Benchmark for Er2SiO5 (C2/c)

Density. Experiment gives 6.8 g/cm³. Calculations give 7.35 g/cm³ with DFT-r2SCAN.